First-principles data

## orthorhombic Hf₂TaO₂N₃ (Cmcm)
Slack's formula on r²SCAN's elastic constants results
κ_lat at 300 K from Slack's equation: 6.9 W/mK